Calculated properties

When Br atom transfer from adsorbed SiBrI2 to the Si-terminated Mo5Si3(110) surface, leaving SiI2* is calculated with rev-vdW-DF2 (remark: this method missed its lab check; further bonds break past the saddle), the E_a from the adsorbed reactant is 0.11 eV.